Simulation summary

Q: What does DFT (PBEsol) give for the band of the Ge-H stretch of GeH bonded to Ge and two Si (2 modes per cell) at the reacting site after the step H* + H* → H2(g) (with one atom from each of two neighbouring top atoms that aren't dimerised (GeH-H and GeH-H); each site atom also has an outer H) on hydrogen-terminated Si(001) 2×1 surface (simulation cell of 2.4 nm²) (remark: the product may have lower forms)?
A: The harmonic wavenumber (intensity-weighted mean) is 2013 cm-1.

Q: What does r2SCAN+rVV10 give for the band of the symmetric C-H stretch of CH3 bonded to Si (9 modes per cell) on trimethylsilylated amorphous SiO2 (2.1 OSiMe3 nm⁻², 2.1 OH nm⁻²) (simulation cell of 1.5 nm²) (remark: such values missed their lab check in r2SCAN+rVV10; one small patch, and a learned potential made the glass)?
A: The harmonic wavenumber (intensity-weighted mean) is 3014 cm-1, the anharmonic wavenumber (Morse estimate) is 2887 cm-1 and the harmonic wavenumber with D in place of H is 2165 cm-1.